Simulation summary

crystal; space group; functional; maximum longitudinal piezoelectric modulus e [C/m2]; maximum longitudinal piezoelectric coefficient d_33* [pC/N]; highest piezoelectric d constant for shear deformation [pC/N]; absolute value of the hydrostatic piezoelectric modulus d_h [pC/N]; piezoelectric voltage constant g_33 maximized over crystal orientation [mV m/N]; (k_t²)_max [%]
MgScAlO4; R3m, #160; DFT-r2SCAN; 0.79; 4.4; 6.6; 0.6; 42.6; 2.2
thulium aluminum borate (TmAl3(BO3)4); R32, #155; DFT-r2SCAN; 0.90; 5.0; 11.4; 0.0; 51.8; 2.1
CuAuGa2Te4; I-4, #82; r²SCAN+rVV10 and r²SCAN; 0.09; 1.5; 3.8; 0.0; 10.8; 0.1
Ag3AuSe2; R32, #155; DFT-r2SCAN; 0.21; 13.5; 28.7; 0.0; 97.5; 0.5
HgZnSeS; R3m, #160; r²SCAN+rVV10 and r²SCAN; 0.50; 9.4; 16.8; 0.1; 69.3; 1.9
copper tungsten selenide (Cu2WSe4); I-42m, #121; r²SCAN+rVV10 and r²SCAN; 0.03; 1.4; 4.7; 0.0; 21.2; 0.0
ZnBeTe2; Cm; r²SCAN+rVV10 and r²SCAN; 0.20; 2.0; 2.6; 0.7; 23.7; 0.4
Ti2Ni2GaSb; I-42d, #122; DFT-r2SCAN; 0.47; 2.8; 5.3; 0.0; 11.1; 0.3
AgCoRhF6; P312, #149; r²SCAN+U and HSE06; 0.06; 2.0; 4.6; 0.0; 40.5; 0.1
AgCuCr2O4; P-6m2; r²SCAN+U and HSE06; 0.00; 0.0; 0.0; 0.0; 0.2; 0.0
ordered Cd0.5Zn0.5Te; Cm, #8; r²SCAN+rVV10 and r²SCAN; 0.05; 0.9; 1.7; 0.2; 10.0; 0.0
ordered Sn0.5Ge0.25Si0.25; I-42d, #122; DFT-r2SCAN; 0.03; 0.3; 0.6; 0.0; 2.1; 0.0
CaZrV2O8; I-4m2, #119; DFT-r2SCAN; 0.01; 0.2; 1.2; 0.0; 1.5; 0.0
CaVSi4O11; Pna2_1, #33; r²SCAN+U and HSE06; 0.25; 2.3; 2.8; 0.9; 53.4; 1.1
CuAu-ordered copper aluminum diselenide; -; r²SCAN+rVV10 and r²SCAN; 0.03; 0.9; 2.1; 0.0; 12.7; 0.0
Ca2Mg2GeSi; P4mm; DFT-r2SCAN; 0.02; 0.2; 0.2; 0.1; 1.1; 0.0